Simulation summary

We ran r²SCAN on a V(Ru)⁰ center (next to 1 Ag, 9 Al and 4 Ru) in Ru₂NiAgAl₆ (space group Amm2) (supercell size: 30 atoms) and found that its average nearest-neighbor outward relaxation at the defect site is -0.044 Å and its maximum atomic displacement in the host lattice is 0.217 Å. When a Ru(Mn)⁰ center (site 2 of 4) in NbMn₈Ru₃ (space group P3m1) (supercell size: 36 atoms) is calculated with r²SCAN, the average nearest-neighbor outward relaxation at the defect site is 0.057 Å and the maximum atomic displacement in the host lattice is 0.061 Å. We ran r²SCAN on a Zr(Ti)⁰ center in ZrTi₂PdO (space group I4/mcm) (supercell size: 30 atoms) and found that its average nearest-neighbor outward relaxation at the defect site is 0.080 Å and its maximum atomic displacement in the host lattice is 0.083 Å. We ran r²SCAN on a neutral Ga-on-As antisite (site 2 of 3) in Ga8P3As5 (space group P2) (32-atom cell) and found that its average nearest-neighbor outward relaxation at the defect site is -0.005 Å and its maximum atomic displacement in the host lattice is 0.089 Å. When a V(In)⁰ center in Au₂Ag₇InSn₂ (space group P3m1) (supercell size: 48 atoms) is calculated with r²SCAN, the average nearest-neighbor outward relaxation at the defect site is -0.059 Å and the maximum atomic displacement in the host lattice is 0.198 Å. When a V(Sb)⁰ center (site 1 of 3) in Au₅Sb₃ (space group Pmm2) (supercell size: 32 atoms) is calculated with PBEsol, the average nearest-neighbor outward relaxation at the defect site is -0.182 Å. We ran r²SCAN on a V(Mo)⁰ center in MoFe₄Pt (space group F4̄3m) (supercell size: 24 atoms) (remark: doubtful) and found that its average nearest-neighbor outward relaxation at the defect site is -0.009 Å and its maximum atomic displacement in the host lattice is 0.022 Å. We ran r²SCAN on a V(Nb)⁰ center in NbWMo₂ (space group Fm3̄m) (supercell size: 32 atoms) and found that its average nearest-neighbor outward relaxation at the defect site is -0.047 Å and its maximum atomic displacement in the host lattice is 0.047 Å. When a V(Zn)⁰ center (site 3 of 4) in HgZn₂Te₃ (space group Pm) (supercell size: 24 atoms) is calculated with r²SCAN, the average nearest-neighbor outward relaxation at the defect site is -0.151 Å and the maximum atomic displacement in the host lattice is 0.198 Å. When an As(Be)⁰ center in SrBeAsH (space group P4/nmm) (supercell size: 32 atoms) is calculated with r²SCAN, the average nearest-neighbor outward relaxation at the defect site is 0.218 Å and the maximum atomic displacement in the host lattice is 0.236 Å. When a V(Mo)⁰ center (next to 6 Te) in ordered W₀.₂₅Mo₀.₇₅SSe₀.₅Te₀.₅ (space group P3m1) (supercell size: 36 atoms) is calculated with r2SCAN+D3(BJ), the average nearest-neighbor outward relaxation at the defect site is -0.078 Å and the maximum atomic displacement in the host lattice is 0.111 Å. When a v(Nb)⁰ center in NbVRu₂ (space group P4/mmm) (supercell size: 32 atoms) is calculated with r²SCAN, the average nearest-neighbor outward relaxation at the defect site is -0.117 Å and the maximum atomic displacement in the host lattice is 0.460 Å. When a neutral Sn vacancy in HfRhPdSn (space group F-43m) (32-atom cell) is calculated with r²SCAN, the average nearest-neighbor outward relaxation at the defect site is -0.119 Å and the maximum atomic displacement in the host lattice is 0.213 Å. When a V(Au)⁰ center in AuAg₇ (space group Fm3̄m) (supercell size: 32 atoms) is calculated with r²SCAN, the average nearest-neighbor outward relaxation at the defect site is -0.042 Å and the maximum atomic displacement in the host lattice is 0.042 Å. When a V(C)⁰ center (next to 6 Hf) in HfNbCSn (space group P3̄m1) (supercell size: 32 atoms) is calculated with r²SCAN, the average nearest-neighbor outward relaxation at the defect site is 0.046 Å and the maximum atomic displacement in the host lattice is 0.048 Å. We ran r²SCAN on a V(As)⁰ center (next to 3 Ga and 1 In) in In₂Ga₄P₃As₃ (space group P1) (supercell size: 24 atoms) and found that its average nearest-neighbor outward relaxation at the defect site is -0.134 Å and its maximum atomic displacement in the host lattice is 0.951 Å. We ran r²SCAN on a V(Te)⁰ center (site 3 of 4) in AuSn₃Te₄ (space group R3m) (supercell size: 32 atoms) and found that its average nearest-neighbor outward relaxation at the defect site is -0.025 Å and its maximum atomic displacement in the host lattice is 0.519 Å. When a neutral W vacancy in Ti2WSi2 (space group P4/mbm) (30-atom cell) is calculated with r²SCAN, the average nearest-neighbor outward relaxation at the defect site is -0.032 Å and the maximum atomic displacement in the host lattice is 0.099 Å. We ran HSE06 on a V(F)⁰ center (next to 1 Li) in Li₂CaHfF₈ (space group I4̄) (supercell size: 24 atoms) (remark: doubtful: the result may have an error that comes from the set-up or the analysis) and found that its average nearest-neighbor outward relaxation at the defect site is 0.078 Å. We ran r²SCAN on a V(Pt)⁰ center (5-fold site) in La₂Pt₃InSi₄ (space group P4̄m2) (supercell size: 30 atoms) and found that its average nearest-neighbor outward relaxation at the defect site is -0.445 Å and its maximum atomic displacement in the host lattice is 2.315 Å. When a V(Al)⁰ center (site 2 of 3) in ordered Ga₀.₅Al₀.₅As (space group P1) (supercell size: 24 atoms) is calculated with PBEsol, the average nearest-neighbor outward relaxation at the defect site is -0.155 Å and the maximum atomic displacement in the host lattice is 0.202 Å. When a neutral O vacancy (site 3 of 3) in K6Fe2O5 (space group Cm) (26-atom cell) is calculated with HSE06, the average nearest-neighbor outward relaxation at the defect site is 0.559 Å and the maximum atomic displacement in the host lattice is 0.561 Å. When a Ga(Al)⁰ center in ordered In₀.₂₅Ga₀.₅Al₀.₂₅P (space group Pmm2) (supercell size: 32 atoms) is calculated with PBEsol, the average nearest-neighbor outward relaxation at the defect site is -0.003 Å and the maximum atomic displacement in the host lattice is 0.004 Å. We ran r²SCAN on a neutral Nb vacancy (next to 4 C) in AlNbCN (space group P3m1) (36-atom cell) and found that its average nearest-neighbor outward relaxation at the defect site is 0.023 Å and its maximum atomic displacement in the host lattice is 0.347 Å.